Q: What does SevenNet-l3i5 (machine-learned potential) give for Rh$_{3}$Co$_{7}$ in Amm2?
A: The modulus of rigidity (Hill average) is 69.78 GPa, the polycrystalline Young's modulus (Hill) is 186.1 GPa, the Hill-averaged Poisson ratio is 0.334, the polycrystalline P-wave velocity is 5.275 km/s, the shear sound speed (polycrystalline) is 2.636 km/s and the elastic Debye temperature θ$_{D}$ is 385.4 K.

Q: What does GFN1-xTB (tight binding) give for B$_{5}$N$_{2}$P$_{2}$As in I$\bar{4}$m2?
A: The modulus of rigidity (Hill average) is 163.4 GPa, the polycrystalline Young's modulus (Hill) is 389.4 GPa, the elastic constant C$_{11}$ is 453.9 GPa and the elastic constant C$_{12}$ is 47.42 GPa.